First-principles data

1. hydroxylated anatase TiO2(001) bearing 4.7 terminal OH groups per nm², etch step HF(g) → F (on 1 Ti) + H (on 1 O) (HF splitting its H-F bond, starting over Ti and O), 1.28 nm² surface cell: transition-state theory on rev-vdW-DF2//r2SCAN+rVV10 (remark: not checked against measurements) log10 of the rate in s⁻¹ at which a free site reacts over the barrier with the gas at 1 Torr, 250 °C 4.6, log10 of the rate in s⁻¹ at which a free site reacts over the barrier with the gas at 1 Torr, 600 °C 4.0, base-10 logarithm of the forward rate constant in s⁻¹ at 25 °C, with the adsorbed state as the initial state 10.8, base-10 logarithm of the forward rate constant in s⁻¹ at 250 °C, with the adsorbed state as the initial state 11.4
2. diamond cubic Si (Fd-3m), Ru(i) defect, charge 0, spin 1, about Td symmetry, nucleus: Ru with 10 Si at 2.43 to 2.74 Å, part of the defect and with the most spin: HSE06 (remark: not checked against measurements) ¹⁰¹Ru quadrupole coupling constant C_Q 0.00 MHz
3. bare Ru(0001), tetrakis(tert-butoxo)hafnium adsorbed on a full inhibitor layer of acetic acid (bound by AcOH → C2H3O2* + ½ H2; 7.6 per nm²), less one molecule per cell,, 1.57 nm² cell: r2SCAN+rVV10 (remark: not checked against measurements) non-dissociative adsorption energy (negative if bound) -0.76 eV
4. β-phase Si3N4 (0001) surface with areal densities of 6.0 NH2/nm² and 6.0 NH/nm², band of the scissor of NH2 bonded to Hf and Si (one mode per cell) at the reacting site after the step N-H* + Hf(NMe2)4 → N-Hf(NMe2)3* + HNMe2, cell area 1.5 nm²: r2SCAN+rVV10 (remark: not checked against measurements; the product may have lower forms) IR band intensity per simulation cell (electric field along the surface normal) 5.4 km/mol
5. gas-phase silylation Pt(CH3)3Cp + SiH4 → Pt(SiH3)(CH3)3 + CpH: ωB97X-D3(BJ) length of the newly formed H–C bond in the second product 1.11 Å, Mayer bond order between the newly bonded H and C atoms in the second product 0.92
6. ligand substitution in aqueous medium ([Si(C2HO4)(OH)3(H2O)] + C2H2O4 ⇄ [Si(C2O4)2(H2O)2] + 2 H2O), ligand, in any protonation state: oxalate: PBE0-D3(BJ)/SMD//B3LYP-D4 with no outer waters (remark: not checked against measurements, and ωB97M-V/SMD's mean absolute error on binding constants is 8.1 log units) base-10 logarithm of the equilibrium constant at 25 °C 0.5
7. the gas-phase dissociation Ga(EtCp)⁺ → Ga⁺ + EtCp: ωB97M-V//ωB97X-D3(BJ) (remark: not checked against measurements) D(0 K) 1.63 eV
8. adsorbed Si atom on C49 TiSi2(021) with Si termination, bulk-truncated surface: RPBE + transition-state theory with r2SCAN vibrations (remark: the same calculation in r2SCAN missed its lab check on pure metals' adatoms; another, rearranged cut of this plane is lower; this ideal face wouldn't be stable in equilibrium) base-10 logarithm of the defect diffusion coefficient (cm²/s) parallel to [100] at 300 °C -5.3
9. reaction Al(CH3CH(CH2)CH3)2(iPr-amd)* → Al(CH3CH(CH2)CH3)(iPr-amd)* + CH3CH(CH2)CH3* on Al/Co-terminated CoAl(110), iPr-amd: N,N'-diisopropylacetamidinate: RPBE//rev-vdW-DF2 (remark: this method puts whole depositions too far uphill) Δ_rE for separately adsorbed species -1.73 eV
10. aqueous half-reaction [VOCl2(OH)(H2O)2] + H⁺ + e⁻ ⇌ [VOCl2(H2O)3]: ωB97M-V/SMD//B3LYP-D4 with no outer waters (remark: this method missed its lab check; the method's mean absolute error on like measurements is 0.49 V) standard reduction potential vs. SHE 1.50 V
11. cubic In2O3, Br(O) defect: r²SCAN nearest-neighbor Br-In distance (charge state +1) 2.46 Å, Br off-site displacement, q = +1 0.38 Å
12. bare W(110), reaction Mo(NMe2)4 → C8H23MoN4* + H* (by C-H scission; Mo(NMe2)4 = tetrakis(dimethylamido)molybdenum) at a full inhibitor layer of acetylacetone (enol) (bound by Hacac → C5H7O2* + ½ H2; 2.7 per nm²), less one molecule per cell,, 1.48 nm² cell, gas at 10 Pa: transition-state theory on r2SCAN+rVV10 (remark: not checked against measurements; an unconfirmed saddle; assumes that the H is carried off; with estimated vibrations) log10 of net reaction events per site per second at 150 °C, disregarding competing reactions -0.1, log10 of net reaction events per site per second at 250 °C, disregarding competing reactions -1.3, log10 of net reaction events per site per second at 350 °C, disregarding competing reactions -2.0